Computed values

Ru(CH2CHCH2)2(cod) adsorbed on Ru(0001) precovered with 7.5 CO per nm², 1.59 nm² cell, cod: 1,5-cyclooctadiene; rev-vdW-DF2 (remark: this method missed its lab check on clean surfaces); E_ads (negative if bound): -1.72 eV
HI adsorbed on Mo(110) with a precoverage of 2.9 (CH3)3CN nm⁻², 1.75 nm² cell; RPBE//rev-vdW-DF2 (remark: the same calculation in rev-vdW-DF2 missed its lab check on clean surfaces); E_ads (negative if bound): 0.45 eV